Computed values

At the hybrid DFT (HSE06) level, Cu2AlSi in Fm-3m shows an E$_{form}$ of 0.2 eV/atom.
According to PET-MAD-S 1.6 (machine-learned potential), Cu$_{2}$Te$_{2}$Se in R$\bar{3}$m, no. 166 (remark: without LO-TO splitting) has an ω$_{max}$(Γ) of 155 1/cm.
At the DFT (r2SCAN) level, Zn$_{2}$Hg$_{2}$CdSe$_{5}$ in I$\bar{4}$m2, no. 119 (remark: without LO-TO splitting) shows an ω$_{max}$(Γ) of 214 1/cm.
According to MS-PBEl, Mg2Ni3As in R-3m has an E$_{form}$ of -0.4 eV/atom.